Computed values

When Sn substituting for Bi (site 1 of 2) in SiBi4Te7 (P-3m1) (1 in 16) is calculated with r²SCAN+rVV10, the substitutional energy is 0.15 eV. When a V_{Ba}⁰ center in BaInTaO₅ (barium indium tantalum oxide) (#15) (32-atom cell) is calculated with DD-RSH-CAM, the calculated HOMO-LUMO energy gap ΔE_HL is 3.794 eV, the net magnetic moment of the simulation cell (spin only) is 2 μ_B and the highest spin moment of any atom is 0.731 μ_B. We ran PET-OMat-S (machine-learned potential) on In₅AlGa₄P₄Sb₆ (#8) and found that its v_L (polycrystal) is 4.130 km s⁻¹, its polycrystalline shear wave velocity is 2.346 km s⁻¹ and its Debye temperature (elastic) is 252.3 K. When a Sn_{Al} center in intermetallic Zr₃In₂Al (#123) (1 in 4) is calculated with r2SCAN meta-GGA, the near-Fermi-level density of states (DOS, window half-width ≈ 0.4 eV) is 0.600 states/eV per atom. When the (010) surface of intermetallic TaWMo₂ (#71) (6.7 Å film) is calculated with GGA-PBEsol, the calculated electronic band gap is 0.00 eV. We ran r2SCAN meta-GGA on Al₂GaPdIr₂Ta₃ (#38) and found that its near-Fermi-level density of states (DOS, window half-width ≈ 0.4 eV) is 0.460 states/eV per atom. We ran GGA-PBEsol on the (100) surface of intermetallic TaW₅Mo (#42) (7.9 Å film) and found that its work function is 4.27 eV. We ran BLYP on intermetallic RuIr₂NiAl₄ (#99) and found that its calculated electronic band gap is 0.00 eV. When the (11-20) surface of Ba4IrCuZn2 (P-6m2) (8.9 Å film) is calculated with HSEsol, the work function is 2.53 eV. When IrPtGe₂ (iridium platinum germanide) (#11) is calculated with r2SCAN meta-GGA, the minimum distance between any two atoms is 2.443 Å. When intermetallic Pd₇Ag₂ (#162) is calculated with HSE06 hybrid DFT, the near-Fermi-level density of states (DOS, window half-width ≈ 0.2 eV) is 0.895 states/eV per atom. We ran PET-OMat-S (machine-learned potential) on the (010) surface of CoPTe (#14) (5.8 Å film) and found that its surface energy σ is 0.84 J m⁻².